We ran r2SCAN on Cl$_{\mathrm{i}}$ diffusion in titanium trialuminide (TiAl$_3$) (I4/mmm) (at the highest saddle for diffusion within the (001) plane, Cl next to 5 Al and 2 Ti, host Al displaced off the lattice sites) and found that its nearest Cl–Al separation is 2.15 Å, its nearest Cl–Ti separation is 2.44 Å, its distance from Cl to the nearest ideal Al lattice site (vacant) is 1.45 Å and its Cl jump distance is 1.69 Å.
When chlorine replacing nickel at a Σ5 (210)[001] symmetrical tilt boundary in CsCl-structured NiAl (5.45 solute atoms per nm²) is calculated with r2SCAN (remark: the solute changed the boundary's structure), the shortest Cl-Al contact is 2.34 Å, the shortest Cl-Ni contact is 2.71 Å, the d$_{min}$(Cl-Cl) is 2.86 Å, the Q$_{Bader}$ of solute Cl is -1.02 e and the dilation normal to the GB plane relative to the clean GB is 0.70 Å.
When the CuAl–Cl–CuAl sandwich with C2/m-structure (010) leads and 7.4 interlayer atoms per nm² (listed from the bottom up, close-packed rows parallel) is calculated with r2SCAN (remark: an idealized interface; a lower structure may exist), the shortest Cl-Al contact is 2.16 Å and the shortest Cl-Cu contact is 3.37 Å.
When Cl$_{\mathrm{i}}$ diffusion in Mo$_3$Al (Pm$\bar{3}$n) (at the highest saddle for diffusion in three dimensions, Cl next to 1 Al and 3 Mo) is calculated with r2SCAN, the nearest Cl–Al separation is 2.06 Å, the nearest Cl–Mo separation is 2.15 Å, the distance from Cl to the nearest ideal Al lattice site is 1.50 Å and the Cl jump distance is 2.47 Å.
When Cl migration by the interstitial mechanism in CuAl2 (I4/mcm) (at the highest saddle for diffusion in three dimensions, Cl next to 2 Al and 2 Cu, host Al displaced off the lattice sites) is calculated with r2SCAN, the nearest Cl–Al separation is 2.22 Å, the nearest Cl–Cu separation is 2.34 Å, the distance from Cl to the nearest ideal Al lattice site (vacant) is 1.43 Å and the Cl jump distance is 4.24 Å.